DFT results

| Crystal | System | Theory | Remark | Estimated outward kinetic energy E_k retained by the sulfur atom after ejection by a recoil of 6.231 eV [eV] | Estimated outward kinetic energy E_k retained by the sulfur atom after ejection by a recoil of 6.8 eV [eV] |
|---|---|---|---|---|---|
| molybdenum (110) (clean starting surface, added sulfur coverage 14.3 nm⁻²) | recoil ejection of S from the surface, outermost S coordinated to 1 Mo of the surface, kicked straight out along the normal, lateral cell area 0.84 nm², 0 K | r²SCAN molecular dynamics | not checked against measurements | 0.12 | 0.97 |